First-principles data

Within r²SCAN+rVV10, ErDyLi$_{2}$Se$_{4}$ (space group No. 166) is found to have a volume of 22.5 Å³/atom.